## Pd-Ag-Bi compound Pd2AgBi (Fm-3m, cubic)
r²SCAN results
L* value: 71
a*: 0.00
CIE 1976 b* coordinate: -10
C*: 10

## lanthanum tin telluride LaSnTe (P4/nmm, tetragonal)
r²SCAN+rVV10 results
L* value: 62
a*: 3
CIE 1976 b* coordinate: -8
C*: 8